Simulation summary

Formula  Case  Method  Remark  Height of C relative to the top atomic plane of the clean surface [Å]  Shortest C–N distance [Å]  Shortest C–Ta distance [Å]  Bader charge on C [e]
interstitial C in the subsurface region of the N-terminated ε-TaN (10-11) surface  C areal density 1.2 nm⁻², energetically preferred site in the top 2.15 Å of the solid  rev-vdW-DF2  a host atom moved far off its site; metastable, as a structure with a displaced host atom lies lower  -0.72  1.46  2.13  -0.85